First-principles data

## Cd3Hg2ZnSbSe5 (Cm), far pair
DFT (PBEsol) results
interaction energy of the pair (negative for attraction): 0.006 eV

## Pd16Ta2Ti9 (Fmm2), far configuration
EAM (force field) results
interaction energy of the pair (negative for attraction): 0.040 eV

## Co17Sb (C2/m), middle pair
PET-OMat-S (machine-learned potential) results
interaction energy of the pair (negative for attraction): -0.120 eV

## La6Cu3Zn10In2Ga9 (P2), far pair
optPBE-vdW results
remark: doubtful: it includes the strain energy of another functional's geometry
interaction energy of the pair (negative for attraction): 0.146 eV

## Co7Ga4Mn4Pd (Fd-3m), far configuration
PET-OMat-S (machine-learned potential) results
interaction energy of the pair (negative for attraction): 0.232 eV

## Cr7MoTa4 (Cmm2), dopants close together
HISS results
remark: doubtful: it includes the strain energy of another functional's geometry
interaction energy of the pair (negative for attraction): -0.024 eV

## Al7CdIn6Mg2Sr4 (P-42m), far configuration
r2SCAN meta-GGA results
remark: doubtful
interaction energy of the pair (negative for attraction): 0.123 eV

## C7NTa4Ti4 (I-42m), pair in the middle configuration
DFT (PBEsol) results
remark: doubtful
interaction energy of the pair (negative for attraction): 0.144 eV

## FHf9N5Zr3 (P-1), dopants close together
HISS results
remark: doubtful: it includes the strain energy of another functional's geometry
interaction energy of the pair (negative for attraction): -0.040 eV

## ScTi7Ni4 (Cm), close pair
PET-OMAD-S (machine-learned potential) results
interaction energy of the pair (negative for attraction): -0.435 eV

## Al5GeIn2Sb6 (P1), pair in the middle configuration
PET-OMat-S+D3(BJ) (machine-learned potential) results
remark: doubtful: the cells may differ in a second way, such as a distortion that only some of them made, so their differences needn't come from the stated change
interaction energy of the pair (negative for attraction): 0.296 eV

## Ag3As2NO7Sc (Cm), far configuration
r²SCAN+rVV10 results
remark: doubtful: it includes the strain energy of another functional's geometry
interaction energy of the pair (negative for attraction): -0.477 eV

## Ti3Sn6S6P2Se10 (P1), close pair
r²SCAN+D3(BJ) results
remark: doubtful: it includes the strain energy of another functional's geometry
interaction energy of the pair (negative for attraction): 0.037 eV

## La6Pd12PtZn4 (Im-3m), far configuration
PET-OMAD-S (machine-learned potential) results
interaction energy of the pair (negative for attraction): 0.003 eV

## Mg5Pt20Sn2Zn13 (C2/m), pair in the middle configuration
r2SCAN meta-GGA results
remark: doubtful
interaction energy of the pair (negative for attraction): -0.005 eV

## Hf9Zr13Ta2N24 (P3), far pair
r2SCAN meta-GGA results
remark: doubtful: the reference from which the result counts may be unsound
interaction energy of the pair (negative for attraction): -0.038 eV